Simulation summary

We ran r2SCAN+rVV10 on CdBiAs (cadmium bismuth arsenide) (space group I2₁2₁2₁, No. 24) and found that its formation energy from the elements is -0.03 eV/atom.